With r²SCAN ΔSCF, we obtain for a Ga atom (neighbours O at 1.82, 1.88 and 1.89 Å; H at 1.63 Å; nearest metal Zn at 3.16 Å; 1.63 Å from the defect) at an O vacancy holding one H (charge +1; as H on metal; the missing O was bonded to 2 Ga and 1 Zn; nearest metals Ga at 1.7 Å, Zn at 1.8 Å, Ga at 2.8 Å, Zn at 3.4 Å and Ga at 3.7 Å) in low-density a-InGaZnO4 (ρ = 5.24 g/cm³) (remark: not checked against measurements; a learned potential made the glass; the structure isn't a minimum in HSE06; includes a lasting rearrangement of the glass; without the cell's charged background, about 0.2 eV higher per unit of positive charge) a core-level Ga 2p binding-energy shift (relative to its element's mean in the defect-free film) of 0.19 eV.